crystal & symmetry & case & theory & remark & energy of substitution [eV] \\
\hline
tetragonal V$_3$Cr & P4/mmm & iron-on-chromium substitution (Fe$_{\mathrm{Cr}}$), 1/8 substitution & DFT-PBEsol & - & -0.73 \\
tetragonal ordered Ba$_{0.5}$Ca$_{0.5}$Au & P4/mmm & zirconium-on-calcium substitution (Zr$_{\mathrm{Ca}}$), 1/8 substitution & DFT-r2SCAN & - & 0.97 \\
monoclinic InGa$_7$P$_5$As$_3$ & Pm & tin-on-gallium substitution (Sn$_{\mathrm{Ga}}$) (site 2 of 7), 1/28 substitution & TM & doubtful: it includes the strain energy of another functional's geometry & 1.43 \\
trigonal CsRb$_3$K$_2$As$_2$ & P3m1 & tin-on-arsenic substitution (Sn$_{\mathrm{As}}$) (next to 1 Cs, 3 K and 7 Rb), 1/8 substitution & BLYP+D3(BJ) & doubtful: it includes the strain energy of another functional's geometry & 1.64 \\
triclinic ordered GaP$_{0.5}$Sb$_{0.5}$ & P1 & indium-on-gallium substitution (In$_{\mathrm{Ga}}$) (site 4 of 6), 1/12 substitution & PET-OMat-S+D3(BJ) (machine-learned potential) & - & 0.39 \\
D022 TaPd3 & I4/mmm & Mo substituting for Pd (site 1 of 2), 1 in 27 & DFT-r2SCAN & - & 1.68 \\
rhombohedral perovskite LaCuO$_3$ & - & tellurium-on-copper substitution (Te$_{\mathrm{Cu}}$), 1/8 substitution & DFT-r2SCAN & doubtful & -2.39 \\
rhombohedral Sb$_4$Te$_3$ & R-3m & gallium-on-antimony substitution (Ga$_{\mathrm{Sb}}$) (6-fold site), 1/16 substitution & DFT-r2SCAN & - & -0.19 \\
tetragonal CsRbOsO$_4$ & I-4 & barium-on-rubidium substitution (Ba$_{\mathrm{Rb}}$), 1/4 substitution & PET-OMat-S+D3(BJ) (machine-learned potential) & - & -1.70 \\
monoclinic TaOCl$_2$Br & C2/m & sulfur-on-chlorine substitution (S$_{\mathrm{Cl}}$) (2-fold site), 1/12 substitution & optPBE-vdW & - & 2.30 \\
BeHgZn2Te4 & I-4 & Cd substituting for Zn (site 2 of 2), 1 in 10 & DFT-PBEsol & - & 0.02 \\
La5Si3O & Fmmm & N substituting for O, 1 in 4 & SevenNet-0 (machine-learned potential) & - & 3.03 \\
angelellite (Fe$_4$As$_2$O$_{11}$) & - & manganese-on-iron substitution (Mn$_{\mathrm{Fe}}$) (site 2 of 2), 1/8 substitution & DFT-r2SCAN & not the ground state & -1.26 \\
triclinic Hf$_5$In$_2$ & P-1 & gallium-on-indium substitution (Ga$_{\mathrm{In}}$), 1/8 substitution & DFT-HSE06 & doubtful: it includes the strain energy of another functional's geometry & -0.14 \\
tetragonal YPt$_3$As & I4mm & silver-on-platinum substitution (Ag$_{\mathrm{Pt}}$) (8-fold site), 1/15 substitution & DFT-HSE06 & - & 1.42 \\
tetragonal La$_2$PdAu$_3$Ge$_4$ & P4mm & silver-on-gold substitution (Ag$_{\mathrm{Au}}$) (5-fold site), 1/12 substitution & r2SCAN+SOC & doubtful: it includes the strain energy of another functional's geometry & 0.83 \\